formula & symmetry & system & method & result \\
\hline
PtIrTi$_4$ & P4/mmm, No. 123 & - & HSE06 & c$_{33}$ 243.1 GPa; c$_{44}$ 123.9 GPa; Poisson's ratio (Hill) 0.282; polycrystalline P-wave velocity 5.571 km/s; S-wave velocity of the polycrystalline material 3.069 km/s; Debye characteristic temperature from elastic data 409.2 K \\
Ti7VC4 & R3m & - & PBEsol & c$_{33}$ 291.2 GPa; c$_{44}$ 56.37 GPa; Poisson's ratio (Hill) 0.292; polycrystalline P-wave velocity 7.148 km/s; S-wave velocity of the polycrystalline material 3.872 km/s; Debye characteristic temperature from elastic data 551.1 K \\
In$_2$SrH$_2$ & P-3m1, No. 164 & - & HSE06 & c$_{33}$ 47.55 GPa; c$_{44}$ 26.19 GPa; Poisson's ratio (Hill) 0.201; polycrystalline P-wave velocity 3.741 km/s; S-wave velocity of the polycrystalline material 2.289 km/s; Debye characteristic temperature from elastic data 278.4 K \\
ZrGe$_2$O$_6$ & P-31m, No. 162 & - & PBEsol & c$_{33}$ 307.5 GPa; c$_{44}$ 144.3 GPa; Poisson's ratio (Hill) 0.277; polycrystalline P-wave velocity 8.076 km/s; S-wave velocity of the polycrystalline material 4.487 km/s; Debye characteristic temperature from elastic data 679.8 K \\
AlAg$_2$Pd$_2$ & I4/mmm, No. 139 & - & PBEsol & c$_{33}$ 177.2 GPa; c$_{44}$ 71.99 GPa; Poisson's ratio (Hill) 0.345; polycrystalline P-wave velocity 4.643 km/s; S-wave velocity of the polycrystalline material 2.256 km/s; Debye characteristic temperature from elastic data 305.1 K \\
Zn$_2$Co$_3$Hf & P4/mmm, No. 123 & - & PBEsol & c$_{33}$ 289.6 GPa; c$_{44}$ 89.45 GPa; maximum local spin moment 0.119 μB; Poisson's ratio (Hill) 0.309; polycrystalline P-wave velocity 5.159 km/s; S-wave velocity of the polycrystalline material 2.713 km/s \\
TaNbSiC3 & P3m1 & - & HISS & c$_{33}$ 428.2 GPa; c$_{44}$ 53.35 GPa; Poisson's ratio (Hill) 0.316; polycrystalline P-wave velocity 6.915 km/s; S-wave velocity of the polycrystalline material 3.583 km/s; Debye characteristic temperature from elastic data 512.4 K \\
scheelite-type barium tungstate & I4$_1$/a, No. 88 & started as I41/a & r2SCAN & c$_{33}$ 85.00 GPa; c$_{44}$ 28.39 GPa; Poisson's ratio (Hill) 0.318; polycrystalline P-wave velocity 3.942 km/s; S-wave velocity of the polycrystalline material 2.036 km/s; Debye characteristic temperature from elastic data 264.6 K \\